First-principles data

At the HSE06 with spin-orbit coupling level, TlPbSe₂ (Pmmn, no. 59) shows a narrowing of HSE06's band gap by spin-orbit coupling of 0.00 eV.
According to HSE06 with spin-orbit coupling, B1 lanthanum monoantimonide has a narrowing of HSE06's band gap by spin-orbit coupling of 0.00 eV and a band gap by HSE06 without spin-orbit coupling of 0.00 eV.
According to HSE06 with spin-orbit coupling, HfTe5 (Cmcm) has a narrowing of HSE06's band gap by spin-orbit coupling of 0.00 eV and a band gap by HSE06 without spin-orbit coupling of 0.00 eV.
At the HSE06 with spin-orbit coupling level, rock-salt scandium monoantimonide (Fm3̄m, no. 225) shows a narrowing of HSE06's band gap by spin-orbit coupling of 0.00 eV and a band gap by HSE06 without spin-orbit coupling of 0.00 eV.
At the HSE06 with spin-orbit coupling level, InMo₃Te₃ (P6₃/m, no. 176) shows a narrowing of HSE06's band gap by spin-orbit coupling of 0.00 eV.
At the HSE06 with spin-orbit coupling level, SrAg₃As₂ (C2/m, no. 12) shows a narrowing of HSE06's band gap by spin-orbit coupling of 0.00 eV.
At the HSE06 with spin-orbit coupling level, Pt₅InP (P4/mmm, no. 123) shows a narrowing of HSE06's band gap by spin-orbit coupling of 0.00 eV.
At the HSE06 with spin-orbit coupling level, Ga₂BiSb (I4̄2d, no. 122) shows a narrowing of HSE06's band gap by spin-orbit coupling of 0.00 eV and a band gap by HSE06 without spin-orbit coupling of 0.00 eV.
At the HSE06 with spin-orbit coupling level, CaPd₃P₂ (C2/m, no. 12) shows a narrowing of HSE06's band gap by spin-orbit coupling of 0.00 eV.